DFT results

RPBE ΔSCF on r²SCAN+rVV10 geometries gives a surface Co atom (bonded to 9 Co, and to C and O of the adsorbate; level with the adsorbate-free surface's top heavy atom; one of 3 alike) beside the adsorbed product of the step CCTBA → CO* + C11H10Co2O5* (CCTBA dissociates at its Co-C bond) on bare Co(0001) (coverage 1.19 per nm²) (remark: its lab check passed, but had no case like this; the product may have lower forms; about the mean of a spin-split line) a Co 2p3/2 chemical shift referenced to the substrate's own Co 2p3/2 line of -0.13 eV.
r2SCAN gives an O vacancy near the interface of orthorhombic HfO₂(100) on amorphous SiO₂ (4.6 Å into the amorphous SiO2 from interface 2, at a site bonded to 2 Si, Fermi level at the VBM of orthorhombic HfO2, against O2 molecules) (remark: one site in one model; not converged with the cell's size; not checked against measurements) a formation energy (q = +2) of 2.63 eV.
PBEsol gives Au_2 on clean InP(110) (putative global minimum, unreacted with the surface) (remark: the same calculation in r2SCAN+rVV10 missed its lab check) a per-atom energy with the bulk metal as zero of 0.56 eV and a per-atom atomization energy of the supported cluster, to free atoms and the bare surface of 3.17 eV.
ωB97M-V//r²SCAN+rVV10 predicts that the reaction Al* + 3 F* + CH3SH(g) → Al vacancy + AlF2(SCH3)(g) + HF(g) at a top Al atom (originally bonded to 3 O and 3 F) on fluorinated α-Al₂O₃(0001) with 15.3×10¹⁴ F/cm² (surface area of 1.37 nm² per cell) (remark: r2SCAN+rVV10 missed its lab check on which materials etch) has an overall reaction energy per atom removed of 5.40 eV.
r²SCAN+rVV10 on r²SCAN geometries predicts that an interstitial Ag in organosilicate glass (SiCOH), CH3/Si = 1/3 (total charge +2, EF halfway between the band edges, sample mean over cells with the metal at each cell's lowest-energy site) (remark: not checked against measurements; the glass is a bond-switching model) has a solution energy referenced to bulk Ag of 5.68 eV and an insertion energy relative to an isolated Ag atom of 2.51 eV.
HISS predicts that carbon on the oxygen site with added hydrogen near the interface of a-Al₂O₃ on a-InGaZn₄O₇ (a-Al₂O₃ side of interface 1, d = 0.3 Å) (remark: one site in one model; a metastable level in HSE06; includes a wider rearrangement of the stack; the same calculation in HSE06 missed its lab check) has an ε(+4/+3) − E_VBM, a-InGaZn₄O₇ of 1.41 eV.
r2SCAN predicts that C-on-Si substitution near the SiO₂/4H-SiC interface in polar-face model 3 (C-coordinated site (CN = 4) in 4H-SiC, d = 6.4 Å from interface 2, (000-1) C face in contact with SiO₂) (remark: one site in one model; the same calculation in HSE06 missed its lab check) has an effective electron correlation energy, U_eff, of the defect in charge state 0 of 3.83 eV.
r2SCAN predicts that an ordered alloy formed by replacing 1 out of every 4 Al atoms with Y in aluminum nitride (AlN) (P6₃mc, hexagonal) (B4 (wurtzite) lattice, electrically neutral P3m1 cell of Al₃YN₄, layered ordering with all-Y (0001) planes, [-12-10] shear deformation on (10-10), all other stresses held at zero) (remark: the cell distorts with no load, and only one orientation of that was followed; a plane has slipped, so the cell is no longer wurtzite) has a strain normal to the shear plane at 21% shear strain of 3.2 % and a strain normal to the shear plane at 24.5% shear strain of 3.8 %.
r²SCAN+rVV10 gives isolated Cu(ads) at step B (triangular microfacet) of Re(0001) (remark: this method missed its lab check on metal adatoms) an E_ads at the step foot (vs. free atom, negative = bound) of -4.146 eV.
PBEsol ΔSCF on r²SCAN+rVV10 geometries predicts that a surface Si atom (bonded to 3 Si, and to Ga of the adsorbate; 1.1 Å below the adsorbate-free surface's top heavy atom) beside reacted GaMe3 (split into C2H6Ga (on Si) and CH3 (on Si)) on clean Si(111)(2×2), adatom–rest-atom model (coverage = 0.65/nm2) (remark: its lab check passed, but had no case like this; the real surface's full reconstruction is left out; other products may be lower) has a Si 2p3/2 core-level binding energy (CLBE, from the surface's pre-adsorption vacuum level, aligned to one measured peak) of 104.06 eV and a Si 2p3/2 chemical shift referenced to the substrate's own Si 2p3/2 line of -0.17 eV.
harmonic transition-state theory on RPBE//rev-vdW-DF2 predicts that H loss from Si₃H₈* to give SiH₃SiH₂SiH₂* and H* on the Si-terminated (110) facet of Mo₃Si already carrying 8.9 Cl adatoms per nm² (in-plane cell area 1.35 nm²) (remark: the barrier may be too high, as the path starts above the reactants' lowest state; the saddle has no imaginary mode on a rigid slab; the layer rearranges into a higher form than its reference, and a lower one may exist; the barrier may be too low, as DFT didn't follow the whole path; the reactant is unbound in this method, so this means little) has a log10 kf(200 °C) in s⁻¹ of -16.6, a log10 kf(300 °C) in s⁻¹ of -11.8 and a log10 kf(400 °C) in s⁻¹ of -8.5.
r2SCAN gives brittle cleavage along a (100) sheet of Cr solutes occupying Ti lattice sites in cubic titanium nitride (TiN) (Fm-3m, cubic) (Cr sheet, 2.79 per nm² or 1 per 4 primitive cells of the plane, charge-balanced cell, separation between atomic planes 2.12 Å apart, outermost atoms Ti and N on either side) an energy per unit area to pull the two half-crystals rigidly apart by 2.2 Å of 3.217 J m-2 and an unrelaxed cleavage energy at full separation of 3.469 J m-2.